Formula; Case; Theory; Remark; C_Q(¹⁷O) [MHz]
InGaZnO4 in the amorphous state; "O atom (bonded to 1 In, 1 Ga and 1 Zn; 3.74 Å from the defect) at an O vacancy (charge +2; the missing O was bonded to 1 In and 3 Zn; nearest metals Zn at 2.2 Å, In at 2.2 Å, Zn at 2.4 Å, Zn at 2.5 Å and Zn at 3.3 Å)"; LAK on r2SCAN geometries; "such values missed their lab check; a learned potential made the glass"; 4.17